Calculated properties

* InGaZnO₄ in a low-density amorphous state at 4.75 g/cm³, 24 Zn atoms, defect-free, quenched sample 7: LAK on r²SCAN geometries (remark: such values missed their lab check; a learned potential made the glass) average magnitude of the ⁶⁷Zn quadrupole coupling constant C_Q over all Zn atoms 27.4 MHz, average absolute ⁶⁷Zn NQCC (C_Q) across the 3 sites bonded to 3 O atoms 51.4 MHz, average absolute ⁶⁷Zn NQCC (C_Q) across the 21 sites bonded to 4 O atoms 24.0 MHz